DFT results

According to DFT-LDA, a (112̄0) slab of Ba₂Ag₂CS in #187 (4.3-Å-thick slab) has a density of states within about 0.2 eV of the Fermi level of 0.718 states/eV per atom.
At the GGA-PBE level, PdNiGe₂ (palladium nickel germanide) in #31 shows a density of states within about 0.2 eV of the Fermi level of 0.272 states/eV per atom.
At the PW91 level, a 2D sheet of Pt₃Te₂ (platinum telluride) in #139 (4-layer slab) (remark: doubtful) shows a density of states within about 0.2 eV of the Fermi level of 0.439 states/eV per atom.
According to r²SCAN, a (111) slab of bcc chromium (11.4-Å-thick slab) has a density of states within about 0.2 eV of the Fermi level of 0.947 states/eV per atom.
According to GGA-PBE, L12 NiAu₃ (remark: doubtful) has a density of states within about 0.2 eV of the Fermi level of 0.591 states/eV per atom and a mean Fermi velocity of 5.403 10⁵ m/s.
At the GGA-PBEsol level, the (100) surface of RhCuAl4 in I422 (5.9 Å film) (remark: doubtful) shows a density of states within about 0.2 eV of the Fermi level of 0.433 states/eV per atom.
At the GGA-PBEsol level, face-centered cubic gold shows a density of states within about 0.2 eV of the Fermi level of 0.285 states/eV per atom and a mean Fermi velocity of 13.38 10⁵ m/s.
At the DFT-LDA level, a (100) slab of LiFeAs (lithium iron arsenide) in #129 (5.6-Å-thick slab) (remark: doubtful) shows a density of states within about 0.2 eV of the Fermi level of 1.073 states/eV per atom.